Computed values

cubic ordered Hf0.5Ti0.5Ni2 (F-43m)
functional: DFT (PBEsol)
density of states within about 0.4 eV of the Fermi energy: 1.133 states/eV per atom

tetragonal Nb6WPt (I4/mmm)
functional: HSE06 hybrid DFT
density of states within about 0.4 eV of the Fermi energy: 0.599 states/eV per atom